Calculated properties

Compound; Symmetry; Method; Remark; B/G; Speed of longitudinal sound waves [km/s]; Transverse acoustic velocity [km/s]; Average speed of sound [km/s]; Debye characteristic temperature [K]; Minimal lattice thermal conductivity (k_min) [W m-1 K-1]; measured
BaPtIn₃ intermetallic; P4/nmm, #129; r²SCAN; metallic, and in good metals electrons carry most of the heat; 3.37; 3.15; 1.45; 1.64; 163; 0.37; -
NiO; Fm-3m; r2SCAN+U; -; 1.97; 7.25; 3.99; 4.44; 633; 1.9; longitudinal speed of sound = 6.6 km/s (293 K), transverse speed of sound = 3.65 km/s (298 K), Debye temperature = 595 K (NaCl structure, calorimetric)
Cr2GeTe6; P-31m; r2SCAN+rVV10; metallic, and in good metals electrons carry most of the heat; 2.57; 3.36; 1.70; 1.90; 190; 0.42; -
HfZr2Ni4Bi4; I-42m; r²SCAN; -; 1.80; 4.25; 2.40; 2.67; 287; 0.66; -
Rb₂NiAuO₄ (rubidium nickel gold oxide); Cm, #8; r2SCAN+U; -; 2.32; 3.34; 1.75; 1.95; 212; 0.50; -
ZrTa₄Mo₅ intermetallic; P4/mmm, #123; r²SCAN; metallic, and in good metals electrons carry most of the heat; 3.67; 4.81; 2.15; 2.43; 281; 0.77; -
La₆MgAg₅ intermetallic; Immm, #71; r²SCAN; metallic, and in good metals electrons carry most of the heat; 3.02; 3.26; 1.56; 1.76; 172; 0.38; -
C16H8S3; Pmn21; r2SCAN+rVV10; -; 2.17; 3.67; 1.96; 2.19; 293; 0.85; -